Computed values

| Crystal | System | Method | Remark | Result |
|---|---|---|---|---|
| V_O near the a-Al₂O₃/a-InGaZnO₄ interface | layer: amorphous InGaZnO₄, distance from interface 1: 0.2 Å, bonded atoms: 1 Al + 1 Ga + 1 Zn, Fermi level: VBM of a-InGaZnO₄, reference: O₂ molecules | HISS | one site in one model; a lower structure may be missing; not checked against measurements | ΔH_f (q = +2) -2.75 eV |
| Ti(NH2)CpCl3 adsorbed on N/Ti-terminated TiN(100) | - | rev-vdW-DF2 | this method missed its lab check | ΔE_f (vs. Ti(s), CH₄(g), HCl(g), NH₃(g), H₂(g)) -2.33 eV |
| Mo(321) with adsorbed CH₂N | - | optB88-vdW//rev-vdW-DF2 | the same calculation in rev-vdW-DF2 missed its lab check | formation energy taking CH₄(g), NH₃(g) and H₂(g) as reference states -0.31 eV |
| CH2C(CH)O adsorbed on Ru(0001) | - | rev-vdW-DF2 | this method missed its lab check | formation energy taking CH₄(g), H₂O(g) and H₂(g) as reference states 2.78 eV |
| Co(0001) with adsorbed CCHCCHCO | - | RPBE//rev-vdW-DF2 | the same calculation in rev-vdW-DF2 missed its lab check | formation energy taking CH₄(g), H₂O(g) and H₂(g) as reference states 8.49 eV |
| cyclic C(CH₂CH₃)(SiI)CHCHCHCH adsorbed on Si-terminated NiSi₂(111) | - | optB88-vdW//rev-vdW-DF2 | the same calculation in rev-vdW-DF2 missed its lab check | formation energy relative to CH₄(g), SiH₄(g), HI(g) and H₂(g) 4.85 eV |
| SiH₂SiH₂/C49-TiSi₂(021) (Si-terminated, a < c < b) | - | optB88-vdW//rev-vdW-DF2 | the same calculation in rev-vdW-DF2 missed its lab check | formation energy referenced to gas-phase SiH₄ and H₂ -1.46 eV |
| RuCl(CO) adsorbed on Ru/Si-terminated CsCl-type RuSi(110) | - | optB88-vdW//rev-vdW-DF2 | the same calculation in rev-vdW-DF2 missed its lab check | ΔE_f (vs. Ru(s), CH₄(g), H₂O(g), HCl(g), H₂(g)) 0.82 eV |